[r2SCAN+rVV10] MgCa2Cs3Cl9 in P-3m1: Mg quadrupolar coupling constant CQ (absolute value) = 0.188 MHz, highest zero-field quadrupole resonance frequency of the Mg nuclei = 0.056 MHz